Simulation summary

r²SCANh gives tetragonal ordered Sn0.875Ge0.125S0.25Se0.5Te0.25 in I4mm (remark: doubtful: it includes the strain energy of another functional's geometry) a ΔE_mix vs. P4mm Sn4SSe2Te and P4mm Ge4SSe2Te of -2.040 meV/atom.